cubic Ca$_2$Rh (space group Fm$\bar{3}$m, #225) by r2SCAN meta-GGA -> energy of formation -0.2 eV/atom
Cs2NiSb2 (space group Cmcm) by r2SCAN+rVV10 -> energy of formation -0.5 eV/atom
hexagonal KBa$_4$Nb$_3$S$_{12}$ (space group P6$_3$, #173) by r2SCAN meta-GGA -> energy of formation -1.7 eV/atom
cubic Cu$_3$TiS$_4$ (space group P$\bar{4}$3m, #215) by DFT (PBEsol) -> energy of formation -0.7 eV/atom
orthorhombic IrZn$_2$ (space group Cmcm, #63) by r2SCAN meta-GGA -> energy of formation -0.3 eV/atom
BaBiN (space group Pmmn) by r2SCAN+rVV10 -> energy of formation -0.4 eV/atom
PdAgBi4 (space group P4/mmm) by DFT (PBE) -> energy of formation 0.0 eV/atom
tetragonal Cs$_2$AuH (space group P4/mmm, #123) by r2SCAN meta-GGA -> energy of formation -0.3 eV/atom